First-principles data

[DFT-PBEsol] MgHfPtZn [F-43m, No. 216]: DOS within ~0.4 eV of EF = 0.393 states/eV per atom
[MS-B86bl] NbPt6Zn [Cmmm, No. 65]: DOS within ~0.4 eV of EF = 0.471 states/eV per atom
[HSE06+D3(BJ)] arsenic dioxide [Pmna, No. 53], 3 GPa: DOS within ~0.4 eV of EF = 0.009 states/eV per atom
[DFT-PBEsol] Ni12AlSi3 [P4/mmm, No. 123]: DOS within ~0.4 eV of EF = 0.791 states/eV per atom
[OFR2] HfTi3CN2 [P1, No. 1], -2.4% axial strain in the [100] direction: DOS within ~0.4 eV of EF = 0.342 states/eV per atom
[DFT-PBEsol] Sb5BP6 [C2/m, No. 12]: DOS within ~0.4 eV of EF = 0.256 states/eV per atom
[mBEEF] TiZr6Bi [R-3, No. 148]: DOS within ~0.4 eV of EF = 1.472 states/eV per atom
[DFT-r2SCAN] YMn3Ga9 [C2/m], +3% uniaxial strain along [001], other dimensions held: DOS within ~0.4 eV of EF = 0.441 states/eV per atom, spin polarisation near the Fermi level = -26.24 %, maximum site-projected spin moment = 3.383 μB